{"compound": "0.25 ML O(hcp)/Ru(0001)-(2×2)", "system": "surface Ru atom (bonded to 9 Ru, and to N of the adsorbate; 1.1 Å below the adsorbate-free surface's top heavy atom) beside intact adsorbed NMe3, coverage 0.99 per nm²", "method": "r2SCAN+rVV10", "lower end of the Ru–Ru bond-length range [Å]": 2.63, "maximum Ru–Ru bond length [Å]": 2.71, "Ru(surface)-N(adsorbate) bond distance [Å]": 2.41}